DFT results

r2SCAN's harmonic phonons, and in part a learned potential's expansion of a structure that it relaxed and DFT didn't run on BeZn3Te4 [P-43m] finished: zero-point shift of the gap, with r2SCAN's phonons = -63 meV, shift of the gap at 300 K from the static crystal's, with r2SCAN's phonons = -150 meV, change of the gap with temperature near 300 K, with r2SCAN's phonons = -0.393 meV/K
r2SCAN's harmonic phonons, and in part a learned potential's expansion of a structure that it relaxed and DFT didn't run on chalcopyrite zinc tin phosphide [I-42d] finished: zero-point shift of the gap, with r2SCAN's phonons = -75 meV, shift of the gap at 300 K from the static crystal's, with r2SCAN's phonons = -151 meV, change of the gap with temperature near 300 K, with r2SCAN's phonons = -0.385 meV/K